Task: estimate the r2SCAN result for Li3PbBi3ZnCl16 (space group P-4).
Answer: formation energy per atom -1.42 eV/atom

Task: estimate the r2SCAN result for Ti4Si2N7 (space group P-3m1).
Answer: plasma energy (minimum over polarisation directions) 0.14 eV, plasma frequency anisotropy ωp,mid/ωp,max along the principal axes 1, solar absorptivity of a planar surface 45 %, luminous transmittance in daylight (200 nm film) 9 %, −ε′/ε″ (555 nm) 0.00 and reflectivity R(λ = 555 nm) 7 %

Task: estimate the r2SCAN result for the (001) surface plane of Sc₅Ta₂B₁₂ (space group C2/m).
Answer: WF 4.14 eV

Q: What does r2SCAN give for the (110) surface plane of CuNi₆O₁₂ (space group I4₁/amd)?
A: The surface energy σ is 1.17 J m-2.

Task: estimate the PBEsol, with HSE06's band energies result for antimony arsenide (space group P2₁3) (carriers: electrons) (remark: not converged).
Answer: best-axis electron mobility from a full-matrix-element calculation 170 cm² V⁻¹ s⁻¹, electron weighted mobility μw (mobility × DOS mass^(3/2)) 440 cm² V⁻¹ s⁻¹ and electron transport relaxation time τe 24 fs

Q: What does Boltzmann equation in PET-OMat, on a structure that the potential relaxed and DFT didn't give for TlPb₂Ni₂V₃O₁₂ (space group I4₁/acd) (temperature: 300)?
A: The proportion of lattice thermal conductivity due to interband phonon tunnelling at 300 K (Boltzmann transport, machine-learned interatomic potential) is 56.56 %, the fraction of the scattering of heat-carrying phonons arising from four-phonon (4ph) processes at 300 K in a Boltzmann transport calculation with a machine learning interatomic potential (MLIP) is 17.1 %, the phonon mean-free-path at a normalised accumulated thermal conductivity of 0.5 at 300 K (Peierls–Boltzmann equation, ML interatomic potential) is 3.4 nm, the phonon thermal conductivity along a at 300 K from the BTE with MLIP force constants is 0.93 W/(m K), the phononic thermal conductivity κph parallel to the crystallographic b axis at 300 K from the BTE with a machine learning potential (MLP) is 0.93 W/(m K) and the c-axis κ_lat at 300 K from Boltzmann transport with a machine-learned force field is 0.71 W/(m K).

Task: estimate the PBEsol result for ZrNb₃Ge₂ (space group I4mm).
Answer: volume 17.5 Å^3/atom

Task: estimate the r2SCAN result for SrY2B15H2 (space group I4/mmm).
Answer: plasma energy (minimum over polarisation directions) 0.49 eV, plasma frequency anisotropy ωp,mid/ωp,max along the principal axes 1, solar absorptivity of a planar surface 50 %, luminous transmittance in daylight (10 nm film) 82 %, −ε′/ε″ (633 nm) 0.00 and reflectivity R(λ = 633 nm) 6 %

Task: estimate the r2SCANh result for MgZn₃Si₃As₆S (space group R3).
Answer: formation energy per atom -0.46 eV/atom

Task: estimate the r2SCAN result for BaSF (space group P4/nmm).
Answer: formation energy per atom -2.67 eV/atom

Task: estimate the r2SCAN result for CsSnBi (space group P6₃mc).
Answer: bulk modulus B0 21 GPa

Q: What does G0W0@r2SCAN give for SiB2C4SOClF27 (space group P1) (gap: G0W0)?
A: The minimum vertical gap from one-shot GW before the excitonic correction is 9.42 eV.